Calculated properties

When ThHf2Se6 (P-31m) (element: Se) is calculated with r2SCAN+D4, the surface selenium vacancy formation energy is 4.22 eV. When Cu₃In₂GaSe₆ (C2) is calculated with r2SCAN+rVV10, the surface selenium vacancy formation energy is 1.73 eV. When Lu₈Hf₃Se₁₈ (C2/m) is calculated with r2SCAN+D4, the surface selenium vacancy formation energy is 4.33 eV. When CaSc₂Se₄ (R3̄m) (element: Se) is calculated with r2SCAN+rVV10, the surface selenium vacancy formation energy is 4.15 eV. We ran r2SCAN+rVV10 on ThSe₂ (P3̄m1) (element: Se) and found that its surface selenium vacancy formation energy is 4.84 eV. When CuAsSe (Pbcn) is calculated with r2SCAN+rVV10, the surface selenium vacancy formation energy is 1.31 eV. When InGeSe₃ (P3̄1m) is calculated with r2SCAN+rVV10, the surface selenium vacancy formation energy is 1.38 eV.